Calculated properties

| formula | space group | case | theory | remark | result |
|---|---|---|---|---|---|
| tetragonal lanthanum vanadate (LaVO4) | P4/nbm, No. 125 | at p = 1.5 GPa | PBEsol | - | min. optical phonon freq. at Γ (imag. as negative) 91.62 cm⁻¹; ε_∞ (isotropic average) 5.149; directionally averaged long-wavelength refractive index 2.269; optical birefringence (extraordinary minus ordinary) 0.103 |
| monoclinic In4As2NP | Cm, No. 8 | +3% uniaxial deformation along [001] | BEEF-vdW | - | min. optical phonon freq. at Γ (imag. as negative) 35.20 cm⁻¹ |
| cubic RuRhGa2 | Fm-3m, No. 225 | - | LDA | - | density of states N(E) averaged over approximately E_F ± 0.2 eV 0.280 states/eV per atom |
| hexagonal HgP2 | P63/mmc, No. 194 | - | HSE06+D3(BJ) | - | bulk elastic modulus 37 GPa |
| La4YLiS8 | I-4 | - | MACE-MPA-0 (machine-learned potential) | - | E_f -2.08 eV/atom |
| ScAuAg | I4mm | - | PET-OMat-S (machine-learned potential) | without LO-TO splitting | highest-frequency Γ mode without LO–TO splitting 211 cm⁻¹ |
| hexagonal FeAl2Si | P63/mmc, No. 194 | - | HSE06 | - | elastic stiffness constant C33 309.7 GPa; elastic stiffness constant C44 85.45 GPa; ν_H 0.305; isotropic aggregate V_P 7.780 km s⁻¹; transverse acoustic velocity v_T in polycrystalline form 4.119 km s⁻¹; Debye temperature Θ_D from the average sound velocity 584.0 K |
| monoclinic BaYBS4 | C2/m, No. 12 | in the unit cell of BaBiBS4 | PBEsol | - | min. optical phonon freq. at Γ (imag. as negative) -68.04 cm⁻¹; ε_∞ (isotropic average) 5.798; directionally averaged long-wavelength refractive index 2.408 |